Calculations on trigonal ordered Cd0.5Hg0.5Se (space group P3m1) (uniaxial [1-100] strain of +1.5%) with Stillinger-Weber (force field) yield a lowest zone-center optical phonon frequency (negative if imaginary) of 58.37 cm-1.
With PET-OMAD-S (machine-learned potential), we obtain for rhombohedral HfVN2 (space group R-3m) a lowest zone-center optical phonon frequency (negative if imaginary) of 103.0 cm-1.